* Pd8SbP2 [C2/m]: GGA-PBEsol electronic DOS in a window of about ±0.4 eV centered on the Fermi energy 0.379 states/eV per atom
* radium oxide RaO, (11-20) film, roughly 12 angstroms thick: TASK ionization potential 1.39 eV
* palladium nickel indium antimonide PdNi2InSb [P3m1], (11-20) surface, thickness t = 6.3 Å: HSE06 hybrid DFT electronic DOS in a window of about ±0.2 eV centered on the Fermi energy 0.387 states/eV per atom
* zirconium titanium nitride Zr2TiN [P6_3/mmc], (10-10) surface, thickness t = 11.0 Å: HSE06 hybrid DFT (remark: doubtful: it includes the strain energy of another functional's geometry) γ_surf 2.23 J/m2